Simulation summary

| compound | symmetry | case | functional | average surface energy of the two slab faces [J/m2] | average tensile surface stress (τ$_{11}$ + τ$_{22}$)/2 [N/m] |
|---|---|---|---|---|---|
| Sr3CaCu4O8 | Pmmm | (010) surface, ending in Sr3CaO4 over Cu4O4 and, on the other side, ending in Cu4O4 over Sr3CaO4 | r²SCAN | 1.20 | 2.4 |